Within transition-state theory on PBE0-D3(BJ) with Lindemann falloff, the gas-phase reaction SiF2(CH3)2 → SiF2CH2 + CH4 (remark: the same calculation in ωB97M-V missed its lab check on main-group rates) is found to have a log10 of the rate constant in s⁻¹ (300 °C, in 100 Pa of N2) of -20.6.
The reaction OctPO3H2 → C8H18O3P* + H* (by O-H scission; OctPO3H2 = octylphosphonic acid) on clean W(110) surface (1.48 nm² cell) was studied in r2SCAN+rVV10 (remark: this method missed its lab check on barriers; crowded by its periodic images), where its activation barrier (from the adsorbed state) equals 0.20 eV and its transition-state energy (relative to the separated reactants) equals -2.28 eV.
tetragonal (P42/nmc) ZrO2 with Ge on 3.12% of the cation sites and uncompensated vacancies on 1.56% of the O sites (stress-free, one quasi-random Zr31GeO63 cell) was studied in DFT-LDA (remark: not checked against measurements), where its mean optical permittivity equals 5.67.
Sc replacing Ir at the coherent twin interface with (111) twin plane in iridium (Fm-3m) was studied in DFT (r2SCAN), where its Bader charge of Sc (on the site nearest the fault plane) equals 1.59 e, its distance from Sc to its nearest atom (on the site nearest the fault plane) equals 2.734 Å, its Bader charge of Sc (far from the fault) equals 1.60 e, its distance from Sc to its nearest atom (far from the fault) equals 2.727 Å and its relaxation volume (far from the fault) equals 3.0 Å³.